First-principles data

At the PBEsol level, FeCu4Se3S in Cm, monoclinic shows a density of states N(E) averaged over approximately EF ± 0.4 eV of 0.428 states/eV per atom, a DOS spin polarization near EF of 27.41 %, a highest spin moment of any atom of 2.950 Bohr magnetons and a formation energy referenced to the I-42m phases of FeCu4S4 and FeCu4Se4 of 0.410 meV per atom.
At the TPSS level, ZrTiTe3 in P2_1/m, monoclinic shows a density of states N(E) averaged over approximately EF ± 0.4 eV of 0.706 states/eV per atom.
At the r2SCAN level, WB2 in R-3m, rhombohedral shows a density of states N(E) averaged over approximately EF ± 0.4 eV of 0.266 states/eV per atom.
According to r2SCAN+rVV10, a V_Ni^0 center (next to 12 Ni) in Ni7Sn in Fm-3m, cubic (calculated in a cell of 32 atoms) has a density of states N(E) averaged over approximately EF ± 0.4 eV of 0.949 states/eV per atom, a DOS spin polarization near EF of -64.84 %, a cell spin magnetic moment of 14.43 Bohr magnetons and a highest spin moment of any atom of 0.963 Bohr magnetons.
According to LDA, a Re_Ni center in B2 NiAl in Pm-3m, cubic (site fraction 1/16) has a density of states N(E) averaged over approximately EF ± 0.4 eV of 0.448 states/eV per atom.
At the PBEsol level, Ti2CrRh in P4/mmm, tetragonal shows a density of states N(E) averaged over approximately EF ± 0.4 eV of 0.803 states/eV per atom.
At the HSE06 level, a Pb_Mo center in TiWMo2Co12 in P-6m2, hexagonal (site fraction 1/6) shows a density of states N(E) averaged over approximately EF ± 0.4 eV of 0.401 states/eV per atom.
According to HSE06, Pd substituting for Au (next to 10 Au and 2 Ni) in NiAu7 in Fm-3m (1 in 28) (remark: doubtful) has a density of states N(E) averaged over approximately EF ± 0.4 eV of 0.297 states/eV per atom.
At the HISS level, a V_O^0 center (site 1 of 2) in La4Cu3S4O4 in Fmm2, orthorhombic (calculated in a cell of 30 atoms) shows a density of states N(E) averaged over approximately EF ± 0.4 eV of 0.000 states/eV per atom.
At the TASK level, Bi substituting for Sn (site 3 of 3) in SnSi3 in Pm (1 in 6) shows a density of states N(E) averaged over approximately EF ± 0.4 eV of 0.169 states/eV per atom.
At the OFR2 level, a neutral Se vacancy (site 1 of 3) in Hf2Se3Te in C2/m (24-atom cell) shows a density of states N(E) averaged over approximately EF ± 0.4 eV of 0.344 states/eV per atom.
According to PBEsol, Hf2Zr2PtAu3 in I4mm, tetragonal has a density of states N(E) averaged over approximately EF ± 0.4 eV of 0.574 states/eV per atom, a GH of 67.76 GPa, a Young's modulus (Voigt–Reuss–Hill average) of 177.3 GPa, an ω_max(Γ) of the simulation cell of 206.8 1/cm, a formation energy referenced to the P4mm phases of HfZrAu2 and HfZrPt2 of -4.204 meV per atom and a Voigt-Reuss-Hill Poisson ratio ν_VRH of 0.308.
According to PBEsol, Zn substituting for Pt in L12 Fe3Pt in Pm-3m (25% Zn) has a density of states N(E) averaged over approximately EF ± 0.4 eV of 1.196 states/eV per atom, a DOS spin polarization near EF of -26.72 %, a cell spin magnetic moment of 31.14 Bohr magnetons and a highest spin moment of any atom of 2.554 Bohr magnetons.
According to PBEsol, a P_N center (site 1 of 3) in ordered W0.4Mo0.6N in P-6m2, hexagonal (doped with 6.67% phosphorus) has a density of states N(E) averaged over approximately EF ± 0.4 eV of 0.492 states/eV per atom.
At the PBEsol level, a Pd_Al center in NiAl2O4 in I4_1/amd, tetragonal (site fraction 1/8) shows a density of states N(E) averaged over approximately EF ± 0.4 eV of 0.412 states/eV per atom, a DOS spin polarization near EF of -93.94 %, a cell spin magnetic moment of 7 Bohr magnetons and a highest spin moment of any atom of 1.479 Bohr magnetons.
According to r2SCAN, SrCa2Ga2 in I4/mmm has a density of states N(E) averaged over approximately EF ± 0.4 eV of 0.758 states/eV per atom.